Computed values

- orthorhombic Bi2CuInSe5 (#36): r2SCAN+rVV10 calculated least direct gap 0.35 eV, calculated band gap with spin-orbit coupling 0.15 eV
- triclinic Cl7CsSb2 (#2): r2SCAN+rVV10 field gradient Vzz (Cs) -1.84 ×10²¹ V/m², field gradient's asymmetry (Cs) 0.79, quadrupole coupling size (Cs) 0.153 MHz, highest NQR line (Cs) 0.031 MHz